Simulation summary

Crystal  System  Theory  Remark  Result
nitrogen solute at the Σ3[11̄0](112) symmetrical tilt grain boundary in body-centered cubic molybdenum  one impurity atom per 0.73 nm²  r²SCAN  only its sign was checked against measurements  Rice-Wang change in the work of separation per solute atom (negative if embrittling) (solute at its most stable site on either fracture surface) -0.62 eV; change in the work of separation per area (solute at its most stable site on either fracture surface) -0.14 J/m²
outward H diffusion at Cu(111)  the most weakly bound atom of an adsorbed layer of 9.9 H atoms/nm² (5 per cell), with the others left on the surface, from its most stable site up to 2.15 Å deep to that on the surface, no tunneling  r²SCAN+rVV10 + harmonic transition-state theory on rescaled rev-vdW-DF2 geometries and vibrations  not checked against measurements; the saddle leads to a state with another adatom moved  log10 of the rate constant in s⁻¹ (200 °C) 9.8; log10 of the rate constant in s⁻¹ (300 °C) 10.3; log10 of the rate constant in s⁻¹ (400 °C) 10.7
amorphous In-Ga-Zn oxide (In:Ga:Zn = 2:1:1)  In atom (bonded to 6 O; 3.04 Å from the defect) at interstitial H (charge -1; as a hydroxyl; nearest metals Ga at 2.4 Å, In at 2.5 Å, In at 2.6 Å, Zn at 2.7 Å and In at 3.0 Å)  r²SCAN  not checked against measurements; a learned potential made the glass; it may ionize in a larger cell; metals trap two of the electrons, and in HSE06 such forms are almost never as stable as charge +1; without the cell's charged background, about 0.2 eV higher per unit of positive charge; with the core hole its sign may differ  initial-state In 1s binding-energy shift (relative to its element's mean in the defect-free film) 0.03 eV; initial-state In 1s binding-energy shift (relative to the same atom without the defect) -0.08 eV
a-InGaZnO (In:Ga:Zn = 5:1:6)  Zn atom (bonded to 4 O at 1.95 to 2.12 Å), defect-free, melt-quenched sample 2  r²SCAN  such values missed their lab check; a learned potential made the glass  quadrupole coupling C_Q of ⁶⁷Zn 23.1 MHz; field-gradient asymmetry η 0.52